Calculated properties

r²SCAN predicts that SrFeCoGe2 in I-4m2 has a maximum local spin magnetic moment μ_spin within a sphere of 2.56 μ_B.